Simulation summary

Crystal, Theory, Remark, Result
RbLuO2(0001) (R-3m) on a CeO2(111) (Fm-3m) substrate, r2SCAN+rVV10 with HSE06 band edges, -, valence-band edge of RbLuO2 above that of CeO2 2.02 eV; conduction-band edge of RbLuO2 above that of CeO2 3.71 eV
R3m GeTe(11-20) on R-3m CuGaO2(01-12), r2SCAN+rVV10 with HSE06 band edges, -, valence-band edge of GeTe above that of CuGaO2 1.39 eV; conduction-band edge of GeTe above that of CuGaO2 -0.340 eV
AlGaAs2(100) (P-4m2) [zincblende (110)] on an AgAlTe2(101) (I-42d) substrate, r2SCAN+rVV10 with HSE06 band edges, -, valence-band edge of AlGaAs2 above that of AgAlTe2 0.272 eV; conduction-band edge of AlGaAs2 above that of AgAlTe2 0.0598 eV
Ca3WO6(10-1) (P21/c) on a SrF2(110) (Fm-3m) substrate, r2SCAN+rVV10 with HSE06 band edges, -, valence-band edge of Ca3WO6 above that of SrF2 2.37 eV; conduction-band edge of Ca3WO6 above that of SrF2 -2.09 eV
F-43m ZnSe(110) on I4/mmm La2O2Te(101), r2SCAN+rVV10 with HSE06 band edges, -, valence-band edge of ZnSe above that of La2O2Te -2.32 eV; conduction-band edge of ZnSe above that of La2O2Te -2.60 eV
PrSF(001) (P4/nmm) on a PdS(001) (P42/m) substrate, r2SCAN+rVV10 with HSE06 band edges, 4f levels left out, valence-band edge of PrSF above that of PdS -0.358 eV; conduction-band edge of PrSF above that of PdS 0.838 eV
I-4 Cu2ZnGeTe4(001) on I4/mmm Ba4As2O(001), r2SCAN+rVV10 with HSE06 band edges, -, valence-band edge of Cu2ZnGeTe4 above that of Ba4As2O -0.444 eV; conduction-band edge of Cu2ZnGeTe4 above that of Ba4As2O -1.19 eV
AgInO2(01-12) (R-3m) on a PbS(100) (Fm-3m) substrate, r2SCAN+rVV10 with HSE06 band edges, -, valence-band edge of AgInO2 above that of PbS -1.37 eV; conduction-band edge of AgInO2 above that of PbS -0.196 eV